Computed values

Compound & Space group & Case & Method & DOS within ~0.2 eV of EF [states/eV per atom] \\
\hline
SnSbTe3 & P21/m & two-dimensional structure, 2 layers & HSE06 & 0.413 \\